Compound  Space group  Method  Result
Rb2CuAmCl6  C2/m, #12  r2SCAN+rVV10  average Rb Bader charge 0.88 e; average Cu Bader charge 0.83 e; average Am Bader charge 1.86 e; average Cl Bader charge -0.74 e
CsK2MnBr5  I4/mcm, #140  r2SCAN+U+rVV10  average Cs Bader charge 0.85 e; average K Bader charge 0.85 e; average Mn Bader charge 1.29 e; average Br Bader charge -0.77 e
Sc8P4S3  C2/m, #12  r2SCAN meta-GGA  average Sc Bader charge 1.55 e; average P Bader charge -1.91 e; average S Bader charge -1.58 e
BaCu2BiSb  P4/nmm, #129  r2SCAN+rVV10  average Ba Bader charge 1.26 e; average Cu Bader charge -0.12 e; average Bi Bader charge -0.31 e; average Sb Bader charge -0.72 e
C10H13O11Pr  P-1, #2  r2SCAN+rVV10  average Pr Bader charge 2.37 e; average H Bader charge 0.42 e; average C Bader charge 0.61 e; average O Bader charge -1.27 e
Sr2InSnN  P21/m  r2SCAN+rVV10  average Sr Bader charge 1.42 e; average In Bader charge 0.16 e; average Sn Bader charge -1.22 e; average N Bader charge -1.77 e
ScIr6Si4  P-6m2, #187  r2SCAN meta-GGA  average Sc Bader charge 1.74 e; average Ir Bader charge -1.17 e; average Si Bader charge 1.32 e
MoFeP  P21/m  r2SCAN meta-GGA  average Mo Bader charge 0.82 e; average Fe Bader charge 0.14 e; average P Bader charge -0.96 e
YNiZn11  C2/m, #12  r2SCAN meta-GGA  average Y Bader charge 1.63 e; average Ni Bader charge -0.46 e; average Zn Bader charge -0.11 e
Fe2Ni9Au  P4/mmm  r2SCAN meta-GGA  average Fe Bader charge 0.52 e; average Ni Bader charge -0.05 e; average Au Bader charge -0.58 e
A15 Mo3Os  Pm-3n  r2SCAN meta-GGA  average Mo Bader charge 0.45 e; average Os Bader charge -1.36 e
AgGa3Al  Pmma, #51  r2SCAN meta-GGA  average Ag Bader charge -0.18 e; average Ga Bader charge -0.28 e; average Al Bader charge 1.02 e
SiOF2  Pnna, #52  r2SCAN+rVV10  average Si Bader charge 3.37 e; average O Bader charge -1.66 e; average F Bader charge -0.86 e
Sc2CuGa2  P4/mbm, #127  r2SCAN meta-GGA  average Sc Bader charge 1.48 e; average Cu Bader charge -0.74 e; average Ga Bader charge -1.10 e
C13H13ClN2O2  P21, #4  r2SCAN+rVV10  average C Bader charge 0.25 e; average H Bader charge 0.18 e; average O Bader charge -1.28 e; average N Bader charge -1.38 e; average Cl Bader charge -0.25 e
C10H22Cl4Se2Sn  C2/c, #15  r2SCAN+rVV10  average Sn Bader charge 1.90 e; average C Bader charge -0.07 e; average H Bader charge 0.04 e; average Se Bader charge 0.20 e; average Cl Bader charge -0.62 e
Pd3Ag5Au2  P-1, #2  r2SCAN meta-GGA  average Pd Bader charge -0.10 e; average Ag Bader charge 0.15 e; average Au Bader charge -0.23 e
KCeBr3  C2/m, #12  r2SCAN+U  average K Bader charge 0.85 e; average Ce Bader charge 1.48 e; average Br Bader charge -0.78 e
Sr2Cu(HSeO3)2(SeO3)2  P-1  r2SCAN+U  average Sr Bader charge 1.70 e; average Cu Bader charge 1.23 e; average H Bader charge 0.63 e; average Se Bader charge 2.04 e; average O Bader charge -1.17 e
Co3InSnS2  R-3m  r2SCAN meta-GGA  average Co Bader charge 0.05 e; average In Bader charge 0.68 e; average Sn Bader charge 0.67 e; average S Bader charge -0.76 e
ScIn2I5  Cm  r2SCAN+rVV10  average Sc Bader charge 1.77 e; average In Bader charge 0.65 e; average I Bader charge -0.61 e
Ba2Ca2BiSbN  I4mm, #107  r2SCAN+rVV10  average Ba Bader charge 1.27 e; average Ca Bader charge 1.39 e; average Bi Bader charge -1.69 e; average Sb Bader charge -1.81 e; average N Bader charge -1.82 e
CeMn2Ge2  I4/mmm, #139  r2SCAN meta-GGA  average Ce Bader charge 1.47 e; average Mn Bader charge 0.44 e; average Ge Bader charge -1.17 e
BaNi3  P63/mmc, #194  r2SCAN meta-GGA  average Ba Bader charge 1.16 e; average Ni Bader charge -0.39 e